1. Cu2ZnI4 (space group P-42m), neutral Cu interstitial, 28-atom cell: GGA-PBEsol net spin moment of the cell 0.926 μB, largest spin moment on one atom 0.124 μB
2. monoclinic ScVO4 (space group #15), Ge_V defect, 1 in 4: r²SCAN net spin moment of the cell 0.999 μB, largest spin moment on one atom 0.116 μB
3. BaRhBiO6 (space group P312), neutral Bi interstitial, 27-atom cell: GGA-PBEsol net spin moment of the cell 1 μB, largest spin moment on one atom 0.186 μB
4. chalcopyrite AgGaS2 (space group #122), Ni_Ag defect, 1 in 8: r²SCAN net spin moment of the cell 1 μB, largest spin moment on one atom 0.890 μB